Simulation summary

| Compound | Symmetry | Case | Functional | Remark | Highest Γ-point phonon frequency [cm⁻¹] |
|---|---|---|---|---|---|
| Al2SiTe | I-42d | - | PET-OMat-S (machine-learned potential) | without LO-TO splitting | 458 |
| HfZrNiSi3 | Amm2 | on the lattice of HfTiNiSi3 | MACE-MPA-0 (machine-learned potential) | without LO-TO splitting | 344 |
| Sr2AlAsO6 | Fm-3m | +2% uniaxial strain along [111] | GGA-PBEsol | without LO-TO splitting | 772 |
| Ga$_5$P$_4$As | #119 | - | r²SCAN | without LO-TO splitting | 386 |